DFT results

1. 4H-silicon carbide (space group P63mc, No. 186), B–vacancy defect pair (BC–VSi), on the hexagonal site of Si and the quasi-cubic site of C, magnetic moment 1 μB at charge +2 and 0 μB at charge +1, metastable configuration at charge +1: HISS + one-dimensional multiphonon theory with HSE06 coupling (remark: it has rearranged away from the named sites; a lower state was found; one charge is never the lowest (negative U); the same atoms are lower as another defect; other routes probably dominate; such values missed their lab check badly, and real capture can be far faster) direct multiphonon-emission cross section for conduction-band electron capture at 300 K, q = +2 1.2e-21 cm²
2. zinc-blende GaP (space group F-43m), Pd on Ga's site, net spin 3 μB at charge 0 and 2 μB at charge -1: HSE06 + one-dimensional multiphonon theory (remark: the spin is unsure; from an extrapolated curve; other routes probably dominate; such values missed their lab check badly, and real capture can be far faster) direct non-radiative multiphonon capture cross-section for holes at 300 K, defect initially in charge state -1 1.1e-18 cm², direct non-radiative multiphonon capture cross-section for holes at 150 K, defect initially in charge state -1 1.9e-20 cm², direct non-radiative multiphonon capture cross-section for holes at 450 K, defect initially in charge state -1 1.5e-17 cm², hole capture coefficient C_p at 300 K by direct multiphonon capture, initial charge state -1 1.6e-11 cm³/s, apparent activation energy E_σ for hole capture at charge -1, from the cross-section near 300 K 0.17 eV
3. anatase titanium dioxide (space group I41/amd, No. 141), substitutional Zn on the Ti site (ZnTi), N↑ − N↓ equivalent to 1 μB at q = +1 and 0 μB at q = 0: HSE06 + one-dimensional multiphonon theory (remark: the same atoms are lower as another defect; other routes probably dominate; such values missed their lab check badly, and real capture can be far faster) direct multiphonon-emission cross section for conduction-band electron capture at 300 K, q = +1 1.4e-22 cm², direct multiphonon-emission cross section for conduction-band electron capture at 150 K, q = +1 5.7e-23 cm², direct multiphonon-emission cross section for conduction-band electron capture at 450 K, q = +1 3.8e-22 cm², C_n (300 K, direct multiphonon capture, defect charge q = +1 before capture) 1.7e-15 cm³/s, E_σ for electron capture near 300 K, initial charge state q = +1 0.06 eV
4. hexagonal gallium nitride, Be–F defect pair (BeGa–FN), N↑ − N↓ equivalent to 1 μB at q = 0 and 0 μB at q = -1: DD-r2SCAN + one-dimensional multiphonon theory with HSE06 coupling (remark: one charge is never the lowest (negative U); from an extrapolated curve; other routes probably dominate; such values missed their lab check badly, and real capture can be far faster) direct non-radiative multiphonon capture cross-section for holes at 300 K, defect initially in charge state -1 9.1e-23 cm²
5. wurtzite zinc oxide, substitutional Ir on the Zn site (IrZn), N↑ − N↓ equivalent to 1 μB at q = +2 and 2 μB at q = +1: r2SCAN + one-dimensional multiphonon theory with HSE06 coupling (remark: depends on where the coupling is taken; such values missed their lab check badly, and real capture can be far faster) direct non-radiative multiphonon capture cross-section for holes at 300 K, defect initially in charge state +1 2.4e-17 cm²
6. IGZO (space group P2/m, No. 10), W–O defect pair (W_In–O_i), cations ordered, In site, first shell of 6 O with mean distance 2.19 Å, m_tot = 1 μB at q = +2 and 0 μB at q = +1, metastable (not lowest-energy) state at q = +2: HSE06 + one-dimensional multiphonon theory (remark: one charge is never the lowest (negative U); other routes probably dominate; such values missed their lab check badly, and real capture can be far faster) direct multiphonon-emission cross section for conduction-band electron capture at 300 K, q = +2 3.8e-16 cm², direct multiphonon-emission cross section for conduction-band electron capture at 150 K, q = +2 1.3e-16 cm², direct multiphonon-emission cross section for conduction-band electron capture at 450 K, q = +2 6.3e-16 cm², C_n (300 K, direct multiphonon capture, defect charge q = +2 before capture) 9e-09 cm³/s, E_σ for electron capture near 300 K, initial charge state q = +2 0.04 eV, direct non-radiative multiphonon capture cross-section for holes at 300 K, defect initially in charge state +1 9.2e-22 cm²
7. c-silicon, substitutional Cd (CdSi), N↑ − N↓ equivalent to 1 μB at q = -1 and 0 μB at q = -2: HSE06 + one-dimensional multiphonon theory (remark: the carrier changes its orbital on the way; such values missed their lab check badly, and real capture can be far faster) direct multiphonon-emission cross section for conduction-band electron capture at 300 K, q = -1 2.2e-18 cm², direct multiphonon-emission cross section for conduction-band electron capture at 150 K, q = -1 3.3e-19 cm², direct multiphonon-emission cross section for conduction-band electron capture at 450 K, q = -1 5e-18 cm², C_n (300 K, direct multiphonon capture, defect charge q = -1 before capture) 4.6e-11 cm³/s, E_σ for electron capture near 300 K, initial charge state q = -1 0.06 eV
8. β-gallium oxide, native O interstitial (O_i), net magnetization 0 μB (q = 0), 1 μB (q = -1), metastable geometry for q = 0: HSE06 + one-dimensional multiphonon theory (remark: one charge is never the lowest (negative U); one vibration describes it poorly; the host also self-traps holes; other routes probably dominate; such values missed their lab check badly, and real capture can be far faster) direct non-radiative multiphonon capture cross-section for holes at 300 K, defect initially in charge state -1 4.4e-16 cm², direct non-radiative multiphonon capture cross-section for holes at 150 K, defect initially in charge state -1 3.5e-16 cm², direct non-radiative multiphonon capture cross-section for holes at 450 K, defect initially in charge state -1 6.9e-16 cm², hole capture coefficient C_p at 300 K by direct multiphonon capture, initial charge state -1 2.7e-09 cm³/s, apparent activation energy E_σ for hole capture at charge -1, from the cross-section near 300 K 0.02 eV